DFT (r2SCAN) gives Si₃Ge in the P-4m2 structure with 2.08% substitution of Si by Sn (7.5×10²⁰ cm⁻³) (ordered alloy, periodic array of neutral dopants, site beside 2 Si and 2 Ge, at the undoped r2SCAN lattice, site symmetry mm2) (remark: not checked against measurements; another form is close in energy, and other methods may prefer it) an average Sn nearest-neighbor distance of 2.549 Å, a d_min(Sn–NN) of 2.535 Å, a largest distance from Sn to a nearest neighbor of 2.563 Å, a displacement of the Sn atom from its ideal lattice site of 0.00 Å, a mean undoped-host bond length at the substitution site of 2.379 Å and a direction-averaged linear strain of the lattice at zero stress of 0.304 %.